First-principles data

near-interfacial V_O defect with one N atom added, a-Al2O3 on a-InGaZn4O7, distance from interface 1 into the amorphous InGaZn4O7: 2.2 Å / HSE06 hybrid DFT (remark: one site in one model; a metastable level; the glass itself may hold the carrier; includes a wider rearrangement of the stack; this method missed its lab check) / Fermi level above the amorphous InGaZn4O7 VBM at which charge states +2 and +1 have equal formation energy: 2.05 eV
N on O's site with added H near the interface of amorphous HfO2 on amorphous InGaZn4O7, 2.7 Å into the amorphous InGaZn4O7 from interface 1 / HISS (remark: one site in one model; a metastable level in HSE06; the glass itself may hold the carrier; the passivant doesn't stay bonded at the defect; includes a wider rearrangement of the stack; its depth differs with its charge; the same calculation in HSE06 missed its lab check) / Fermi level above the amorphous InGaZn4O7 VBM at which charge states +4 and +3 have equal formation energy: 2.56 eV / Fermi level above the amorphous InGaZn4O7 VBM at which charge states +3 and +2 have equal formation energy: 2.80 eV